LAK ΔSCF on r2SCAN geometries gives amorphous GaZnO_x (Ga/Zn = 1/1) (defect-free, quenched sample 2) (remark: such values missed their lab check; a learned potential made the glass) a change in the average O 1s − Ga 2p binding energy difference relative to crystalline β-Ga$_{2}$O$_{3}$ of -0.15 eV and a change in the average core-level separation E$_{b}$(O 1s) − E$_{b}$(Zn 2p) compared with the ZnO crystal of -0.26 eV.
HSE06 ΔSCF on r2SCAN geometries gives amorphous Ga2O3 (defect-free) (remark: such values missed their lab check; a learned potential made the glass) a change in the mean binding-energy difference O 1s less Ga 2p (relative to crystalline β-Ga2O3, mean over 4 quenched samples) of -0.10 eV, a change in the mean binding-energy difference O 1s less Ga 2p (relative to crystalline β-Ga2O3, lowest of 4 quenched samples) of -0.12 eV, a change in the mean binding-energy difference O 1s less Ga 2p (relative to crystalline β-Ga2O3, highest of 4 quenched samples) of -0.09 eV and a 1σ spread of the change in the mean binding energy difference (O 1s − Ga 2p) across 4 quenched samples of 0.01 eV.
r2SCAN ΔSCF gives amorphous GaZnO_x (Ga/Zn = 1/5) (defect-free, quenched sample 2) (remark: such values missed their lab check; a learned potential made the glass) a change in the average O 1s − Ga 2p binding energy difference relative to crystalline β-Ga$_{2}$O$_{3}$ of -0.20 eV and a change in the average core-level separation E$_{b}$(O 1s) − E$_{b}$(Zn 2p) compared with the ZnO crystal of -0.33 eV.
HSE06 ΔSCF on r2SCAN geometries predicts that the amorphous phase of In-Ga-Zn-O with 1:3:2 cation stoichiometry (defect-free) (remark: such values missed their lab check; a learned potential made the glass) has a change in the mean binding-energy difference O 1s less Ga 2p (relative to crystalline β-Ga2O3, mean over 6 quenched samples) of -0.20 eV, a change in the mean binding-energy difference O 1s less Ga 2p (relative to crystalline β-Ga2O3, lowest of 6 quenched samples) of -0.29 eV, a change in the mean binding-energy difference O 1s less Ga 2p (relative to crystalline β-Ga2O3, highest of 6 quenched samples) of -0.07 eV, a 1σ spread of the change in the mean binding energy difference (O 1s − Ga 2p) across 6 quenched samples of 0.08 eV, a change in the mean binding-energy difference O 1s less In 3d (relative to crystalline In2O3, mean over 6 quenched samples) of 0.21 eV and a change in the mean binding-energy difference O 1s less In 3d (relative to crystalline In2O3, lowest of 6 quenched samples) of 0.04 eV.
HSE06 ΔSCF on r2SCAN geometries gives low-density amorphous InGaZnO$_{4}$ (5.24 g/cm³) (defect-free) (remark: such values missed their lab check; a learned potential made the glass) a change in the mean binding-energy difference O 1s less Ga 2p (relative to crystalline β-Ga2O3, mean over 8 quenched samples) of -0.23 eV, a change in the mean binding-energy difference O 1s less Ga 2p (relative to crystalline β-Ga2O3, lowest of 8 quenched samples) of -0.31 eV, a change in the mean binding-energy difference O 1s less Ga 2p (relative to crystalline β-Ga2O3, highest of 8 quenched samples) of -0.13 eV, a 1σ spread of the change in the mean binding energy difference (O 1s − Ga 2p) across 8 quenched samples of 0.06 eV, a change in the mean binding-energy difference O 1s less In 3d (relative to crystalline In2O3, mean over 8 quenched samples) of 0.13 eV and a change in the mean binding-energy difference O 1s less In 3d (relative to crystalline In2O3, lowest of 8 quenched samples) of -0.02 eV.